LDA on PBEsol geometries run on WSi2 [I4/mmm], randomly placed Ge atoms on Si sites, 5.8 per 100 lattice sites, or 9% of the Si sites finished: density of states at the Fermi level = 0.098 states/(eV atom)
RPBE on rescaled r2SCAN geometries run on Ir [Fm3̄m, No. 225], freestanding 1.77 nm (110) film, 13 atomic layers finished: density of states at the Fermi level = 1.11 states/(eV atom)
PBEsol on rescaled r2SCAN geometries run on RhAl [Pm-3m], free-standing 1.47 nm thick (110) film, 7 atomic layers finished: density of states at the Fermi level = 0.273 states/(eV atom)
r²SCAN run on Pd2Si [P-62m], free-standing 0.47 nm diameter [2-1-10] nanowire, 8 atoms per repeat, as Pd5Si3 (remark: partly reconstructed from the ideal cut; magnetic here, unlike the bulk, perhaps spuriously; functionals differ widely on its moments) finished: density of states at the Fermi level = 0.258 states/(eV atom)
PBEsol + non-self-consistent spin-orbit coupling on rescaled r2SCAN geometries run on Au [Fm3̄m, No. 225], freestanding 1.24 nm (100) film, 6 atomic layers finished: density of states at the Fermi level = 0.317 states/(eV atom)
RPBE on rescaled r2SCAN geometries run on Ta [Im-3m], free-standing 0.23 nm thick (110) film, 1 atomic layer finished: density of states at the Fermi level = 1.84 states/(eV atom)
GGA-PBEsol run on CoSi [P2₁3, No. 198], randomly distributed B_Si substitutional defects, 3.1 per 100 lattice sites, or 6% of the Si sites finished: density of states at the Fermi level = 0.46 states/(eV atom)
RPBE on rescaled PBEsol geometries run on Co [P6₃/mmc, No. 194], freestanding 1.78 nm (0001) film, 9 atomic layers finished: density of states at the Fermi level = 0.857 states/(eV atom)
PBEsol on rescaled r2SCAN geometries run on MoSi₂ [I4/mmm, No. 139], freestanding 1.17 nm (001) film, 9 atomic layers, both faces Si-terminated and cut 1.29 Å above the next Mo layer, with 9.7 O atoms/nm² adsorbed in an ordered layer on the top face (remark: partly reconstructed from the ideal cut) finished: density of states at the Fermi level (per atom of the conductor) = 0.242 states/(eV atom)
r²SCAN run on IrSi [Pnma, No. 62], freestanding 1.11 nm (100) film, 12 atomic layers, both faces Si-terminated and cut 1.00 Å above the next Ir layer finished: density of states at the Fermi level = 0.482 states/(eV atom)
r2SCAN on PBEsol geometries run on Pd₂Al₃ [P3̄m1, No. 164], site-exchange disorder, long-range order parameter 0.75, where 1 is ordered and 0 random finished: density of states at the Fermi level = 0.26 states/(eV atom), energy above the perfect crystal = 0.143 eV/atom
GGA-PBEsol run on ZrSi [Cmcm, No. 63], randomly distributed Si_Zr substitutional defects, 6.2 per 100 lattice sites, or 12% of the Zr sites (remark: many defects may have changed form on relaxing; not fully relaxed) finished: density of states at the Fermi level = 0.38 states/(eV atom)
r²SCAN run on NiSi₂ [Fm3̄m, No. 225], freestanding 2.87 nm (100) film, 21 atomic layers, both faces Si-terminated finished: density of states at the Fermi level = 0.278 states/(eV atom)
r²SCAN run on Mo [Im3̄m, No. 229], freestanding 2.37 nm (100) film, 15 atomic layers finished: density of states at the Fermi level = 0.621 states/(eV atom)
RPBE on rescaled r2SCAN geometries run on W [Im-3m], free-standing 1.35 nm thick (110) film, 6 atomic layers finished: density of states at the Fermi level = 0.602 states/(eV atom)
PBEsol on rescaled r2SCAN geometries run on TaN [P6̄m2, No. 187], freestanding 1.78 nm (101̄0) film, 14 atomic layers, unlike faces with the top one Ta-terminated finished: density of states at the Fermi level = 0.279 states/(eV atom)
LDA on PBEsol geometries run on Ru₂Al₃ [I4/mmm, No. 139], site-exchange disorder, long-range order parameter 0.75, where 1 is ordered and 0 random (remark: run without spin, though such a defect may be magnetic) finished: density of states at the Fermi level = 0.44 states/(eV atom), energy above the perfect crystal = 0.182 eV/atom
r2SCAN on PBEsol geometries run on Ti [P63/mmc], randomly placed interstitial C atoms, 6.2 per 100 lattice sites finished: density of states at the Fermi level = 0.71 states/(eV atom)
RPBE on rescaled r2SCAN geometries run on PtAl [P2₁3, No. 198], freestanding 1.46 nm (100) film, 12 atomic layers, both faces Al/Pt-terminated and cut 0.92 Å above the next Al/Pt layer finished: density of states at the Fermi level = 0.199 states/(eV atom)
PBEsol on rescaled r2SCAN geometries run on MoP [P-6m2], free-standing 0.76 nm diameter [0001] nanowire, 10 atoms per repeat, as Mo5P5 (remark: functionals differ widely on its moments) finished: density of states at the Fermi level = 0.601 states/(eV atom)
PBEsol on rescaled r2SCAN geometries run on NbAs [I4₁md, No. 109], free-standing [110] nanowire (d = 0.96 nm), 20 atoms per repeat, as Nb10As10 (remark: partly reconstructed from the ideal cut) finished: density of states at the Fermi level = 0.648 states/(eV atom)
r2SCAN on PBEsol geometries run on a-Ru₄₅Ta₃₀C₂₅, melt-quenched (remark: a learned potential made the glass) finished: density of states at the Fermi level = 0.54 states/(eV atom)
r²SCAN run on RuAl [Pm3̄m, No. 221], freestanding 0.42 nm (110) film, 2 atomic layers finished: density of states at the Fermi level = 0.868 states/(eV atom)
r2SCAN on rescaled PBEsol geometries run on Pt [Fm3̄m, No. 225], free-standing [100] nanowire (d = 1.01 nm), 21 atoms per repeat finished: density of states at the Fermi level = 1.57 states/(eV atom)
r2SCAN on PBEsol geometries run on Al₃Zr [I4/mmm, No. 139], site-exchange disorder, D023 structure, long-range order parameter 0.90, where 1 is ordered and 0 random finished: density of states at the Fermi level = 0.31 states/(eV atom), energy above the perfect crystal = 0.073 eV/atom
RPBE on rescaled r2SCAN geometries run on IrAl [Pm3̄m, No. 221], free-standing [110] nanowire (d = 0.49 nm), 6 atoms per repeat, as Al3Ir3 (remark: functionals differ widely on its moments; its moments gain little, and may vanish with more k-points) finished: density of states at the Fermi level (broadened, with the Fermi level inside its gap) = 0.609 states/(eV atom)
RPBE on rescaled r2SCAN geometries run on CoSi₂ [Fm3̄m, No. 225], freestanding 0.75 nm (110) film, 4 atomic layers, with 5 Cl atoms/nm² adsorbed in an ordered layer on the top face finished: density of states at the Fermi level (per atom of the conductor) = 0.624 states/(eV atom)
RPBE on rescaled r2SCAN geometries run on NiAl [Pm3̄m, No. 221], free-standing [110] nanowire (d = 0.61 nm), 10 atoms per repeat, as Al5Ni5 (remark: functionals differ widely on its moments; its moments gain little, and may vanish with more k-points) finished: density of states at the Fermi level = 0.989 states/(eV atom)
LDA on PBEsol geometries run on Mo₂N [I4₁/amd, No. 141], Mo lattice sites left vacant at random, 6.2 per 100 lattice sites, or 9% of the Mo sites (remark: the perfect host distorts too; even the perfect host changes shape in PBEsol, so it may not keep this structure) finished: density of states at the Fermi level = 0.49 states/(eV atom)
r2SCAN on PBEsol geometries run on RhSi [Pnma, No. 62], randomly distributed Rh_Si substitutional defects, 6.0 per 100 lattice sites, or 12% of the Si sites (remark: many defects may have changed form on relaxing; a cell changed shape, which a film might not allow) finished: density of states at the Fermi level = 0.42 states/(eV atom)
r2SCAN on PBEsol geometries run on Mo3Al [Pm-3n], randomly placed Al atoms on Mo sites, 12.0 per 100 lattice sites, or 16% of the Mo sites finished: density of states at the Fermi level = 0.51 states/(eV atom)
RPBE on rescaled r2SCAN geometries run on TiSi₂ [Fddd, No. 70], freestanding 1.24 nm (111) film, with a the shortest axis and c the longest, 20 atomic layers, both faces Si-terminated and cut 0.28 Å above the next Si layer (remark: partly reconstructed from the ideal cut) finished: density of states at the Fermi level = 0.487 states/(eV atom)